{"compound": "rhombohedral TiMoC", "space_group": "R3m, No. 160", "system": "neutral vacant titanium site (site 1 of 2), 24-atom supercell, elemental reference states", "method": "LDA", "remark": "doubtful: it includes the strain energy of another functional's geometry", "formation energy [eV]": 4.60}
{"compound": "tetragonal Y₅Ru₄Ga(110) surface", "space_group": "P4/mmm, No. 123", "system": "9.6 Å slab", "method": "HSE06", "calculated band gap [eV]": 0.00}
{"compound": "tetragonal ZrTa₃Nb₄", "space_group": "P4/mmm, No. 123", "system": "titanium-for-zirconium substitution, 1-in-4 replacement", "method": "r2SCAN+SOC", "density of states within about 0.4 eV of the Fermi level [states/eV per atom]": 1.441}
{"compound": "tetragonal YNbO₄", "space_group": "I4₁/amd, No. 141", "method": "HSE06", "electron effective mass [electron masses]": 0.97}
{"compound": "monoclinic LaB₃O₆", "space_group": "C2/c, No. 15", "system": "arsenic-for-oxygen substitution (site 1 of 3), 1-in-36 replacement", "method": "Hartree-Fock", "net spin moment of the cell [μB]": 1, "largest spin moment on one atom [μB]": 0.306}
{"compound": "trigonal Cd₅ZnS₂Se₄", "space_group": "P31m, No. 157", "method": "Stillinger-Weber (force field)", "elastic constant C44 [GPa]": 31.36, "Poisson's ratio (Hill average)": 0.254, "longitudinal speed of sound in a polycrystal [km/s]": 4.373, "transverse speed of sound in a polycrystal [km/s]": 2.512, "elastic Debye temperature [K]": 280.9}
{"compound": "trigonal ZrTi₂Pt₃Si₃", "space_group": "P3m1, No. 156", "system": "arsenic-for-silicon substitution (site 1 of 3), 1-in-12 replacement", "method": "r²SCAN", "lattice constant a [Å]": 4.211, "lattice constant c [Å]": 10.35, "mean distance from the doped site to its 4 nearest neighbours [Å]": 2.608, "change in volume per atom [%]": 0.500}
{"compound": "orthorhombic TiVRu₄Ni₂", "space_group": "Cmmm, No. 65", "method": "r²SCAN", "volume [Å³ per atom]": 12.8}
{"compound": "Zr3RuFe2", "space_group": "P4/mmm", "method": "GGA-PBEsol", "calculated band gap [eV]": 0.00}
{"compound": "hexagonal MgPd₃Au₃", "space_group": "P6₃/m, No. 176", "method": "WC", "remark": "doubtful: it includes the strain energy of another functional's geometry", "formation energy [eV per atom]": -0.31}
{"compound": "orthorhombic BaZn₂Al₄Ga", "space_group": "Immm, No. 71", "method": "r²SCAN", "volume [Å³ per atom]": 20.0}
{"compound": "trigonal MgLaAu₂Zn₂(101̄0) surface", "space_group": "P3̄m1, No. 164", "system": "7.8 Å slab", "method": "MACE-MPA-0 (machine-learned potential)", "surface energy [J/m²]": 0.93}